First-principles data

Compound  Space group  Case  Theory  Remark  Result  measured
VTeI  P21/m  2D slab, 2-layer slab  HSEsol  -  maximum local spin moment 2.225 μB  -
V8O19N  P1  -  OFR2  -  maximum local spin moment 0.564 μB  -
titanous chloride  C2/c  -  r2SCAN  -  maximum local spin moment 0.826 μB  -
L12 MnNi3  -  -  r²SCAN+rVV10  -  maximum local spin moment 3.612 μB  ordered moment 3.18 μB (for Mn, ordered alloy, average Mn moment)
CrTeBr  P-1  -  HSE06  -  maximum local spin moment 3.432 μB  -
NdSBr  P21/c  -  HSE06  -  maximum local spin moment 2.981 μB  -
K2CuVS4(100) slab  Fddd  t_film = 6.7 Å  r2SCAN  -  maximum local spin moment 1.954 μB  -
RaFeTeO6  P312  -  SOGGA11  -  maximum local spin moment 1.664 μB  -
UGeO4  I41/a  -  PBEsol+SOC  -  maximum local spin moment 1.608 μB; maximum absolute local orbital moment 2.177 μB  -
D03 triiron silicide  -  substitutional Mn on the Fe site (Mn_Fe) (next to 4 Fe and 4 Si), 16.7% Mn substitution  r2SCAN  -  maximum local spin moment 3.000 μB  -
TaCo2  Fd-3m  -  r2SCAN  -  maximum local spin moment 1.397 μB  -
ZnVO3(010) slab  Cmcm  t_film = 10.2 Å  HSE06  -  maximum local spin moment 0.788 μB  -
molybdenum(IV) oxide(110) slab  Fm-3m  t_film = 8.7 Å  HSE06  doubtful: two programs disagree under PBEsol  maximum local spin moment 1.452 μB  -
Mg11SbZn6S18  P1  -  r2SCAN  -  maximum local spin moment 0.331 μB  -
cupric molybdate-III(001) slab  P-1  t_film = 11.6 Å  r2SCAN  not the ground state; doubtful: two programs disagree under PBEsol  maximum local spin moment 0.689 μB  -
CdCl2-type cobaltous chloride  R-3m  -  rev-vdW-DF2  -  maximum local spin moment 2.481 μB  ordered moment 3.1 μB (rhombohedral, for Co, neutron diffraction)